Calculated properties

When a substitutional Ca impurity at the Ga site (Ca_Ga) in B1 GaN (1 in 16) is calculated with r²SCAN+D3(BJ)-ATM (remark: doubtful), the net spin moment of the cell is 0.438 μB and the largest spin moment on one atom is 0.032 μB.